{"compound": "aqueous [TiCl(OH)3(H2O)2]", "system": "distorted octahedral, singlet", "method": "ωB97M-V/SMD//B3LYP-D4 with no outer waters", "WBO(Ti–Cl)": 0.56, "minimum Ti–OH Wiberg bond order": 0.95, "highest WBI among the Ti–OH bonds": 1.01, "Ti–O_w Wiberg bond index (min)": 0.23, "maximum titanium–water bond order (Wiberg)": 0.25}